{"formula": "OH-terminated amorphous Al₂O₃ (7.2 OH nm⁻²)", "case": "bis(cyclopentadienyl)dihydridomolybdenum adsorbed on a full inhibitor layer of acetylacetone (enol) (bound by Hacac + OH* → C5H7O2* + H2O; 3.6 per nm²), surface cell area 1.11 nm²", "xc": "transition-state theory on r2SCAN+rVV10", "remark": "not checked against measurements; one patch of a glass that a learned potential made; the slab has a lower form; with estimated vibrations", "Arrhenius activation energy of molecular desorption (250 °C) [eV]": 0.53, "log10 of the prefactor of molecular desorption in s⁻¹ (250 °C)": 17.0, "log10 of the rate constant of molecular desorption in s⁻¹ (150 °C)": 10.7, "log10 of the rate constant of molecular desorption in s⁻¹ (250 °C)": 11.9, "log10 of the rate constant of molecular desorption in s⁻¹ (350 °C)": 12.7}
{"formula": "OH-terminated amorphous HfO₂ (6.7 OH nm⁻²)", "case": "tetrakis(dimethylamido)hafnium adsorbed on a full inhibitor layer of bis(dimethylamino)dimethylsilane (bound by SiMe2(NMe2)2 + H* → SiC4H12N* + C2H7N; 1.7 per nm²), surface cell area 1.19 nm²", "xc": "transition-state theory on optB88-vdW//r2SCAN+rVV10", "remark": "not checked against measurements; one patch of a glass that a learned potential made; with estimated vibrations", "Arrhenius activation energy of molecular desorption (250 °C) [eV]": 1.05, "log10 of the rate constant of molecular desorption in s⁻¹ (150 °C)": 6.6, "log10 of the rate constant of molecular desorption in s⁻¹ (250 °C)": 9.0, "log10 of the rate constant of molecular desorption in s⁻¹ (350 °C)": 10.6}
{"formula": "OH-terminated amorphous SiO₂ (4.1 OH nm⁻²)", "case": "tetrakis(dimethylamido)molybdenum adsorbed on a full inhibitor layer of (dimethylamino)trimethylsilane (bound by SiMe3(NMe2) + H* → SiC3H9* + C2H7N; 2.8 per nm²), less one molecule per cell,, surface cell area 1.45 nm²", "xc": "transition-state theory on optB88-vdW//r2SCAN+rVV10", "remark": "not checked against measurements; one patch of a glass that a learned potential made; the slab has a lower form; with estimated vibrations", "Arrhenius activation energy of molecular desorption (250 °C) [eV]": 0.84, "log10 of the rate constant of molecular desorption in s⁻¹ (150 °C)": 8.6, "log10 of the rate constant of molecular desorption in s⁻¹ (250 °C)": 10.5, "log10 of the rate constant of molecular desorption in s⁻¹ (350 °C)": 11.8}
{"formula": "Ru(0001) (clean surface)", "case": "bis(cyclopentadienyl)ruthenium adsorbed on a full inhibitor layer of butanethiol (bound by BuSH → C4H9S* + ½ H2; 5.7 per nm²), surface cell area 1.57 nm²", "xc": "transition-state theory on optB88-vdW//r2SCAN+rVV10", "remark": "not checked against measurements; with estimated vibrations", "Arrhenius activation energy of molecular desorption (250 °C) [eV]": 0.64, "log10 of the rate constant of molecular desorption in s⁻¹ (150 °C)": 8.6, "log10 of the rate constant of molecular desorption in s⁻¹ (250 °C)": 10.1, "log10 of the rate constant of molecular desorption in s⁻¹ (350 °C)": 11.1}
{"formula": "amorphous Si3N4 with 4.3 NH2 and 4.3 NH per nm²", "case": "HfCl4 adsorbed on a full inhibitor layer of benzoic acid (bound by PhCOOH + NH2* → C7H5O2* + NH3; 4.3 per nm²), less one molecule per cell,, 1.16 nm² cell", "xc": "transition-state theory on HSE06-D3(BJ)//r2SCAN+rVV10", "remark": "not checked against measurements; one patch of a glass that a learned potential made; the slab has a lower form; with estimated vibrations", "Arrhenius activation energy of molecular desorption (250 °C) [eV]": 0.65, "log10 of the rate constant of molecular desorption in s⁻¹ (150 °C)": 8.7, "log10 of the rate constant of molecular desorption in s⁻¹ (250 °C)": 10.2, "log10 of the rate constant of molecular desorption in s⁻¹ (350 °C)": 11.2}
{"formula": "W(110) (clean surface)", "case": "MoCl5 adsorbed on a full inhibitor layer of 1,2,4-triazole (bound by triazole → C2H3N3*; 2.7 per nm²), surface cell area 1.48 nm²", "xc": "transition-state theory on optB88-vdW//r2SCAN+rVV10", "remark": "not checked against measurements; the inhibitors move aside, over an unknown barrier; with estimated vibrations", "Arrhenius activation energy of molecular desorption (400 °C) [eV]": 2.17, "log10 of the rate constant of molecular desorption in s⁻¹ (250 °C)": -2.3, "log10 of the rate constant of molecular desorption in s⁻¹ (400 °C)": 2.4, "log10 of the rate constant of molecular desorption in s⁻¹ (550 °C)": 5.3}